Simulation summary

α-cristobalite SiO₂(101) terminated by 4.9 non-geminal single silanol groups per nm², reaction O-Hf(NEtMe)3* + H2S → O-Hf(NEtMe)2(SH)* + HNEtMe (co-reactant's ligand exchange; following O-H* + Hf(NEtMe)4 → O-Hf(NEtMe)3* + HNEtMe; the grafted Hf is bonded to one O and one OH of the surface), slab model with a 1.63 nm² lateral cell by HSE06-D3(BJ)//r2SCAN+rVV10 (remark: r2SCAN+rVV10 missed its lab check on barriers; a lower path may exist; the saddle may be that of another motion) -> reaction barrier, largest energy increase from a minimum to a saddle 0.41 eV, ΔE_TS with reactants at infinite separation as reference -0.10 eV, E_a,rev (largest minimum-to-saddle rise) 0.66 eV
Ge(110), with one H on each top Ge atom, etch step (*Ge)(*GeH)2Ge• + CCl4(g) → (*Ge)(*GeH)2GeCl + CCl3(g) (the dangling bond taking Cl from CCl4), 1.36 nm² cell by HSE06-D3(BJ)//r2SCAN+rVV10 (remark: this method missed its lab check on barriers; semilocal DFT tends to lower or remove radicals' barriers) -> activation energy from the adsorbed state 0.05 eV, saddle-point energy relative to the separated-reactant asymptote -0.35 eV, backward activation energy E_a,b (adsorbed products as reference) 0.95 eV, overall activation energy (maximum energy rise from any state to any later state, desorption included) 0.30 eV